a free-standing (101) film of 6 cation layers cut from polar orthorhombic (Pmn21) HfO2, indexed on a 3.4 × 5.1 × 3.8 Å cell, with 1 × (OH⁻ added on the positive face and H⁺ added on the negative face) per 26 Å² cell, faces named by its polarization as cut by PBEsol on r2SCAN+rVV10 geometries (remark: not checked against measurements) -> energy of the crystal that it was cut from relative to the bulk monoclinic (P21/c) phase 115.1 meV per cation